DFT results

HSE06 on r2SCAN geometries run on non-crystalline InGaZnO4 formed by cooling at 3 kelvin per picosecond, In atom (bonded to 5 O; 3.27 Å from the defect) at interstitial H (charge -1; as H on metal; nearest metals Zn at 1.6 Å, Zn at 1.7 Å, Ga at 2.7 Å, In at 2.9 Å and In at 3.3 Å) (remark: such values missed their lab check, which had only other elements; a learned potential made the glass; usually not the lowest form at this charge) finished: quadrupole coupling C_Q of ¹¹⁵In = -252 MHz
r2SCAN with semicore states run on amorphous oxide of In and Ga in the atomic ratio 3:1, In atom (bonded to 6 O at 2.09 to 2.55 Å), quenched structure 1, no defects (remark: such values missed their lab check, which had only other elements; a learned potential made the glass) finished: quadrupole coupling C_Q of ¹¹⁵In = 352 MHz
LAK on r2SCAN geometries run on amorphous In-Ga-Zn oxide (In:Ga:Zn = 2:1:1), In atom (bonded to 5 O; to 6 O without the defect; 2.52 Å from the defect) at an O vacancy (charge +2; the missing O was bonded to 4 In; nearest metals In at 2.1 Å, In at 2.5 Å, In at 2.6 Å, In at 2.7 Å and Zn at 3.6 Å) (remark: such values missed their lab check, which had only other elements; a learned potential made the glass) finished: quadrupole coupling C_Q of ¹¹⁵In = 319 MHz
r2SCAN meta-GGA run on non-crystalline In–Ga–Zn oxide with [In]:[Ga]:[Zn] = 3:1:2, In atom (bonded to 5 O; 2.65 Å from the defect) at interstitial H (charge -1; as a hydroxyl; nearest metals In at 2.6 Å, In at 2.7 Å, In at 3.0 Å, In at 3.0 Å and In at 3.1 Å) (remark: such values missed their lab check, which had only other elements; a learned potential made the glass; the structure isn't a minimum in HSE06; it may ionize in a larger cell; metals trap two of the electrons, and in HSE06 such forms are almost never as stable as charge +1; includes a lasting rearrangement of the glass) finished: quadrupole coupling C_Q of ¹¹⁵In = 197 MHz, field-gradient asymmetry η = 0.40
HSE06 on r2SCAN geometries run on In2O3 in the amorphous phase, In atom (bonded to 4 O; 3.84 Å from the defect) at an O vacancy (charge +2; the missing O was bonded to 3 In; nearest metals In at 2.4 Å, In at 2.6 Å, In at 2.8 Å, In at 3.8 Å and In at 3.9 Å) (remark: such values missed their lab check, which had only other elements; a learned potential made the glass) finished: quadrupole coupling C_Q of ¹¹⁵In = -250 MHz